DFT results

Crystal	Symmetry	Case	Functional	Remark	Isotropic ²⁹Si hyperfine parameter A$_{iso}$ [MHz]	Anisotropic ²⁹Si hyperfine constant b (A∥ = a + 2b) [MHz]
diamond cubic Si	Fd-3m	Se on Si's site next to a vacancy of Si, charge -1, spin 1/2, about Cs symmetry, nucleus: Si with 4 Si at 2.37 to 2.43 Å, 2.43 Å from the atom with the most spin, mean of 2 alike	PBEsol on HSE06 geometries	not a gapped ground state in this method; sensitive to the k-mesh; rough, as it's sensitive to the k-mesh; the isotropic part lacks core polarization	-23.3	-3.52